We ran r²SCAN on TaNbTi2C3 (R3m) and found that its density of electronic states g(E) within roughly 0.2 eV on either side of the Fermi level is 0.458 states/eV per atom. We ran GGA-PBEsol on Ca2Ag (I4/mcm) and found that its density of electronic states g(E) within roughly 0.2 eV on either side of the Fermi level is 0.771 states/eV per atom, its polycrystalline shear modulus in the Voigt-Reuss-Hill approximation is 13.52 GPa, its modulus of elasticity (Hill average) is 35.52 GPa, its elastic modulus C11 is 51.45 GPa, its elastic modulus C12 is 24.17 GPa and its elastic modulus C13 is 22.95 GPa. When MnFe2Pd3 (P4/mmm) (keeping the MnFe2Co3 lattice) is calculated with DFT-LDA, the density of electronic states g(E) within roughly 0.2 eV on either side of the Fermi level is 1.554 states/eV per atom, the degree of spin polarisation around EF is -41.38 % and the maximum local spin moment is 3.013 μB. When HfTa2W3 (P-3m1) (on the lattice of TiTa2W3) is calculated with GGA-PBEsol, the density of electronic states g(E) within roughly 0.2 eV on either side of the Fermi level is 0.924 states/eV per atom, the intraband plasma frequency ωp (isotropic average) is 6.916 eV, the unscreened plasma energy in the basal plane is 7.055 eV, the Drude plasma energy ħω_p along the c axis is 6.630 eV, the ⟨ρλ⟩ (orientational average) is 6.313 10⁻¹⁶ Ω m² and the ρλ figure of merit for basal-plane transport is 6.081 10⁻¹⁶ Ω m². We ran LDA (VWN) on ordered Mg0.5Cd0.5Se (P4/mmm) and found that its density of electronic states g(E) within roughly 0.2 eV on either side of the Fermi level is 0.183 states/eV per atom and its Fermi-surface average of vF is 3.466 10⁵ m/s. We ran r²SCAN on Co2AlGe2 (P-3m1) (-1% biaxial strain in the (0001) plane) and found that its density of electronic states g(E) within roughly 0.2 eV on either side of the Fermi level is 0.358 states/eV per atom, its strain energy is 2.077 meV atom⁻¹ and its mean biaxial stress (tension positive) is -2.559 GPa. We ran HSE12 on Zr3SiS (Cmcm) and found that its density of electronic states g(E) within roughly 0.2 eV on either side of the Fermi level is 0.243 states/eV per atom. We ran r²SCAN on Zr4CdGa (I422) (ε = +2% along [110], all other strain components zero) and found that its density of electronic states g(E) within roughly 0.2 eV on either side of the Fermi level is 1.052 states/eV per atom, its strain energy is 4.013 meV atom⁻¹ and its uniaxial tensile stress (negative in compression) is 3.005 GPa. When TaAu2 (P63/mmc) is calculated with r²SCAN+SOC, the density of electronic states g(E) within roughly 0.2 eV on either side of the Fermi level is 0.610 states/eV per atom. We ran HSE on L12 TiIr3 (Pm-3m) (-2% biaxial strain in the (111) plane) and found that its density of electronic states g(E) within roughly 0.2 eV on either side of the Fermi level is 0.472 states/eV per atom, its Fermi-surface average of vF is 5.949 10⁵ m/s, its strain energy is 29.91 meV atom⁻¹ and its mean biaxial stress (tension positive) is -17.86 GPa. When NbCo3Al2 (P4/mmm) (at 10 gigapascals) is calculated with DFT-LDA, the density of electronic states g(E) within roughly 0.2 eV on either side of the Fermi level is 0.487 states/eV per atom. We ran SCAN on Ag2Ni3As (R-3m) and found that its density of electronic states g(E) within roughly 0.2 eV on either side of the Fermi level is 0.639 states/eV per atom. When Ni5Ag (P4/mmm) (keeping the Pd5Ag lattice) is calculated with r²SCAN (remark: doubtful: a control may not isolate what it is meant to, or may not be quite as described), the density of electronic states g(E) within roughly 0.2 eV on either side of the Fermi level is 0.991 states/eV per atom, the degree of spin polarisation around EF is -65.59 % and the maximum local spin moment is 0.864 μB. When LaGe5 (Immm) (+1.5% biaxial strain parallel to (100)) is calculated with r²SCAN, the density of electronic states g(E) within roughly 0.2 eV on either side of the Fermi level is 0.408 states/eV per atom, the strain energy is 4.363 meV atom⁻¹ and the mean biaxial stress (tension positive) is 2.148 GPa. When Hf2GaC (R-3m) (-0.75% uniaxial strain along [11-20]) is calculated with HSE, the density of electronic states g(E) within roughly 0.2 eV on either side of the Fermi level is 0.230 states/eV per atom, the Fermi-surface average of vF is 6.625 10⁵ m/s, the strain energy is 0.733 meV atom⁻¹ and the uniaxial tensile stress (negative in compression) is -1.942 GPa. We ran revTPSS on AlSn3Cu2 (Fmm2) (ε = -3.6% along [010], all other strain components zero) and found that its density of electronic states g(E) within roughly 0.2 eV on either side of the Fermi level is 0.348 states/eV per atom.